Simulation summary

VTaS₂Se₂ (P3m1) | LDA | D(E) averaged from about 0.2 eV below to about 0.2 eV above EF 0.692 states/eV per atom | spin polarization near the Fermi level -19.75 % | largest atomic spin magnetic moment 0.737 μ_B
Ga₂In₂AsSb₃ (Imm2), at 0.5 GPa | PBE | D(E) averaged from about 0.2 eV below to about 0.2 eV above EF 0.503 states/eV per atom
VTi₄CN₄ (R3m) | AM05 | D(E) averaged from about 0.2 eV below to about 0.2 eV above EF 0.457 states/eV per atom
SrCaRu2O6 (I-42m), +3% biaxial strain in the (001) plane | PBEsol | D(E) averaged from about 0.2 eV below to about 0.2 eV above EF 0.751 states/eV per atom | largest atomic spin magnetic moment 0.001 μ_B | energy difference ΔE with respect to the unstrained lattice 4.383 meV atom⁻¹ | direction-averaged in-plane stress σip (positive for tension) 3.109 GPa | spin polarization near the Fermi level -9.78 %
niobium tantalum silicide (NbTaSi₂) (Pmm2) | PBEsol | D(E) averaged from about 0.2 eV below to about 0.2 eV above EF 0.378 states/eV per atom | average vF 6.393 10⁵ m/s
L12 TaCo3 (Pm-3m) | WC | D(E) averaged from about 0.2 eV below to about 0.2 eV above EF 1.002 states/eV per atom | average vF 2.510 10⁵ m/s
aluminum monosulfide (I4/mcm), at 2 GPa | PBE (remark: doubtful) | D(E) averaged from about 0.2 eV below to about 0.2 eV above EF 0.060 states/eV per atom
intermetallic LiIrAl₂ (Fm3̄m), on the lattice of LiIrGa2 | PBE | D(E) averaged from about 0.2 eV below to about 0.2 eV above EF 0.401 states/eV per atom | average vF 7.659 10⁵ m/s
ZrVCN (P3m1), on the lattice of VNbCN | PBE | D(E) averaged from about 0.2 eV below to about 0.2 eV above EF 0.755 states/eV per atom | average vF 2.483 10⁵ m/s
platinum copper germanide (PtCuGe₂) (Pnnm) | PBEsol | D(E) averaged from about 0.2 eV below to about 0.2 eV above EF 0.338 states/eV per atom
hafnium zirconium carbide (HfZrC₂) (P4/mmm), -4.5% uniaxial strain along [100], other dimensions held | PBEsol | D(E) averaged from about 0.2 eV below to about 0.2 eV above EF 0.137 states/eV per atom
VW2NbC4 (Pmm2), at 5 GPa | LAK | D(E) averaged from about 0.2 eV below to about 0.2 eV above EF 0.629 states/eV per atom
B2 MoW | LDA (VWN) | D(E) averaged from about 0.2 eV below to about 0.2 eV above EF 0.529 states/eV per atom
Hf₂Ba₂P₃Cl₃ (P6̄m2) | MS2 | D(E) averaged from about 0.2 eV below to about 0.2 eV above EF 0.257 states/eV per atom
AlIn₂AsSb₂ (P3m1) | PBEsol (remark: doubtful) | D(E) averaged from about 0.2 eV below to about 0.2 eV above EF 0.045 states/eV per atom
AlMn₆BSb (P6̄), no spin | WC | D(E) averaged from about 0.2 eV below to about 0.2 eV above EF 2.081 states/eV per atom